Simulation summary

r2SCAN+rVV10 run on clean Cu(111), reaction Hf(NMe2)4 → C8H23HfN4* + H* (by C-H scission; Hf(NMe2)4 = tetrakis(dimethylamido)hafnium) at a full inhibitor layer of benzenethiol (bound by PhSH → C6H5S* + ½ H2; 5.4 per nm²), less one molecule per cell,, 1.48 nm² cell (remark: a surface atom is drawn up, over an unknown barrier; an unconfirmed saddle; the inhibitors move aside, over an unknown barrier) finished: QTAIM charge of the reacting Cu atom at the transition state = 0.41 e, QTAIM charge of the reacting C atom at the transition state = 0.28 e, QTAIM charge of the reacting H atom at the transition state = -0.09 e